formula, symmetry, method, calculated band gap [eV]
CdS₂, "Pnnm, No. 58", r2SCAN, 1.08
FeCo₄As₄, "I4/m, No. 87", r2SCAN, 0.00